Calculated properties

[AM05] TiPtAl2 (space group Fm-3m), -0.5% uniaxial strain along [110]: magnetic moment per atom = 0.50 μB per atom
[PET-MAD-S 1.6 (machine-learned potential)] Cs2PbO3 (space group Cmc21), at 4 GPa (remark: doubtful): volume per atom = 20.9 Å³ per atom
[DFT (LDA)] PbCdSe2 (space group R-3m): elastic stiffness c44 = 34.90 GPa, polycrystalline Poisson's ratio ν (Hill average) = 0.315, speed of sound (longitudinal, polycrystalline) = 3.600 km s⁻¹, vt (polycrystal) = 1.871 km s⁻¹, elastic Debye temperature θD = 214.9 K
[DFT (r2SCAN)] GeSiO4 (space group P321) (remark: doubtful): harmonic mean of the directional hole effective masses = 2.171 m₀
[DFT (LDA)] Ti2Sn2S7Se, sheet (remark: doubtful): work function Φ = 6.23 eV
[DFT (PBE)] GaAlN2 (space group P3m1), -0.75% biaxial strain in the (11-20) plane (remark: without LO-TO splitting): maximum zone-center phonon frequency (no LO-TO splitting) = 696 1/cm
[PBE0@PBE] antifluorite Mg2C, -1.2% uniaxial strain along [001]: calculated band gap Eg = 1.99 eV
[DFT (PBEsol)] HfZr3O8 (space group P-4m2), +1.5% biaxial strain in the (001) plane: strain perpendicular to the (001) plane = -0.579 %
[DFT (r2SCAN)] TaNbW2S4Se4 (space group P-6m2), +1.6% biaxial strain in the (0001) plane, other dimensions held: calculated band gap Eg = 0.00 eV
[r2SCAN+rVV10] cubic LaCoO3 (remark: doubtful): highest spin magnetic moment among all atomic sites = 1.552 μB
[MACE-MPA-0 (machine-learned potential)] YLuTa2O8 (space group P2): volume per atom = 12.6 Å³ per atom
[DFT (PBEsol)] LaCrGe2 (space group Cmcm), +3.38% shear strain between [100] and [001]: mean nearest-neighbor separation = 2.662 Å, shortest Cr–neighbor distance in the first coordination shell = 2.450 Å, maximum first-shell Cr–neighbour separation r_max = 2.479 Å
[DFT (PBEsol)] Ge2Si (space group I-4m2): volume per atom = 21.9 Å³ per atom
[DFT (PBEsol)] Ta3NbV2N6 (space group P321): a-axis length = 5.102 Å, c lattice constant = 5.614 Å, calculated density = 10.78 g/cm³, mean nearest-neighbor separation = 2.047 Å, shortest V–neighbor distance in the first coordination shell = 2.096 Å, maximum first-shell V–neighbour separation r_max = 2.108 Å
[MS2] AgScTe2 (space group P4/mmm), at 1 GPa: N(E) within ~0.2 eV of EF = 0.377 states/eV per atom
[DFT (r2SCAN)] ScBi2FeO6 (space group R3), -1% biaxial strain in the (0001) plane (remark: not the ground state): magnetic moment per atom = 0.50 μB per atom